Computed values

| Crystal | Space group | Case | Method | Remark | Surface energy per unit area [J m⁻²] |
|---|---|---|---|---|---|
| (010)-oriented tantalum(V) oxide surface | Pmmn, #59 | 19.7 Å thick film | PET-OMAD-S (machine-learned potential) | doubtful | 0.76 |
| (100)-oriented TaMnSi4 surface | C2/m, #12 | 7.8 Å thick film | GGA-PBEsol | doubtful: it includes the strain energy of another functional's geometry | 1.80 |
| (11-20)-oriented MoRuN2 surface | P63/mmc, #194 | 7.1 Å thick film | r2SCAN+rVV10 | doubtful: it includes the strain energy of another functional's geometry | 2.29 |
| (11-20)-oriented AlB2-type magnesium diboride surface | - | 4.6 Å thick film | GGA-PBE | - | 2.51 |
| (11-20)-oriented K5Cl3Br2 surface | R-3m, #166 | 6.8 Å thick film | PET-MAD-S 1.6+D3(BJ) (machine-learned potential) | - | 0.37 |
| (100)-oriented Ti4CS surface | I-4m2, #119 | 4.5 Å thick film | GGA-PBE | - | 1.04 |
| (001)-oriented HZO surface | P21, #4 | 5.2 Å thick film | PET-OMAD-S (machine-learned potential) | - | 2.22 |
| TiSe | Pnma | (001) surface, 12.3 Å film | GGA-PBEsol | - | 1.28 |
| Ga2Cu | Fm-3m | (110) surface, 6.1 Å film | MACE-MPA-0 (machine-learned potential) | - | 0.74 |
| PtCu2 | P21/m | (010) surface, 4.1 Å film | MEAM (force field) | - | 1.71 |
| (100)-oriented CuBiOTe surface | P4/nmm, #129 | 4.0 Å thick film | r2SCAN meta-GGA | - | 0.32 |
| (110)-oriented B2 AuMg surface | Pm-3m, #221 | 13.8 Å thick film | optB86b-vdW | doubtful: it includes the strain energy of another functional's geometry | 1.04 |
| chalcopyrite MgSiAs2 | I-42d | (110) surface, 6.3 Å film | CHGNet 0.3.0+D3(BJ) (machine-learned potential) | - | 0.69 |
| LiCaGaAs2 | P3m1 | (11-20) surface, 8.3 Å film | PET-MAD-S 1.6 (machine-learned potential) | - | 0.65 |
| (010)-oriented TaVO5 surface | P21/m, #11 | 7.4 Å thick film | GGA-PBEsol | - | 0.56 |
| (11-20)-oriented IrNi3 surface | R-3m, #166 | 6.5 Å thick film | PET-OMat-S (machine-learned potential) | - | 2.36 |